Simulation summary

optB86b-vdW gives the (0001) surface plane of V$_4$W in R$\bar{3}$m (13.0 Å film) a density of electronic states g(E) within roughly 0.2 eV on either side of the Fermi level of 1.481 states/eV per atom.
GGA-PBEsol gives the (0 0 1) surface plane of AuCo$_8$ in I4/mmm (3.5 Å film) a density of electronic states g(E) within roughly 0.2 eV on either side of the Fermi level of 1.156 states/eV per atom, a spin polarisation in the vicinity of the Fermi level of -70.55 % and a largest single-site spin moment (m$_{max}$) of 1.819 μ_B.
HSE predicts that a film with its surfaces parallel to the (001) planes of PdRh$_4$ (about 14 Å thick ({110} on the underlying cubic axes)) has a density of electronic states g(E) within roughly 0.2 eV on either side of the Fermi level of 1.040 states/eV per atom.
r²SCAN predicts that the (10$\bar{1}$0) surface plane of Co$_3$GaTi$_2$ in P$\bar{3}$m1 (7.1 Å film) (remark: doubtful) has a density of electronic states g(E) within roughly 0.2 eV on either side of the Fermi level of 0.520 states/eV per atom, a spin polarisation in the vicinity of the Fermi level of 32.50 % and a largest single-site spin moment (m$_{max}$) of 1.549 μ_B.
v2-sregTM gives the (11$\bar{2}$0) surface plane of CuPY in P$\bar{6}$m2 (11.7 Å film) (remark: doubtful) a density of electronic states g(E) within roughly 0.2 eV on either side of the Fermi level of 0.602 states/eV per atom.
GGA-PBEsol gives a (110) film of TiTaMoIr (about 9 Å thick, with Co for the outermost Ir) a density of electronic states g(E) within roughly 0.2 eV on either side of the Fermi level of 0.776 states/eV per atom.
r²SCAN gives the (100) surface of CuIn5 in I4/mcm (3.5 Å film) (remark: doubtful) a density of electronic states g(E) within roughly 0.2 eV on either side of the Fermi level of 0.380 states/eV per atom.
r²SCAN predicts that the (1 0 1) surface plane of Ag$_4$CuLa$_5$ in P4/mmm (10.8 Å film) has a density of electronic states g(E) within roughly 0.2 eV on either side of the Fermi level of 0.782 states/eV per atom.